Calculated properties

r2SCAN+rVV10 run on monoclinic Y₅GaSe₅ (C2/m, monoclinic) finished: single-crystal elastic constant C46 = -0.4 GPa
r2SCAN run on AgCd3Hf3F20 (P63/m) finished: average Ag Bader charge = 1.33 e, average Cd Bader charge = 1.57 e, average Hf Bader charge = 2.94 e, average F Bader charge = -0.74 e
r2SCAN + spin-orbit coupling run on trigonal Cs₃As₂F₉ (P3̄m1, trigonal) finished: SOC-induced valence-band spin splitting = 0.00 meV, valence-band spin-splitting constant = 0.00 eV Å, magnitude of the conduction-band spin splitting = 0.00 meV, coefficient α of the linear-in-k spin splitting in the conduction band = 0.00 eV Å
r2SCAN run on triclinic Zr₆CuO (P1̄, triclinic) finished: 4d orbital population per Zr atom (occupied states) = 3.0, normalized first moment of the occupied Zr 4d projected density of states about EF = -1.56 eV, 3d orbital population per Cu atom (occupied states) = 9.6, normalized first moment of the occupied Cu 3d projected density of states about EF = -3.39 eV, 2p orbital population per O atom (occupied states) = 4.8, normalized first moment of the occupied O 2p projected density of states about EF = -6.96 eV
r2SCAN run on Y2Sc2BCl5 (C2/m) finished: mean atomic volume = 23.2 Å3/atom
r2SCAN run on orthorhombic Zr₂TaRh₃ (Immm, orthorhombic) finished: mean interband ε″ (800–2500 nm) = 31
r2SCAN+rVV10 shifted to the HSE06 gap run on rhombohedral La₇RuCl₁₂ (R3̄, rhombohedral) finished: n(0) = 3.40, high-frequency relative permittivity = 11.6, refractive index at 589 nm = 1.75, double refraction at long wavelengths = 1.697, birefringence (λ = 589 nm) = 0.106, direct absorption onset at α = 1 μm⁻¹ = 0.41 eV
r2SCAN+rVV10 run on monoclinic Th(SO₄)(TeO₃) (P2₁/c, monoclinic) finished: average Th Bader charge = 2.93 e, average Te Bader charge = 2.46 e, average S Bader charge = 4.07 e, average O Bader charge = -1.35 e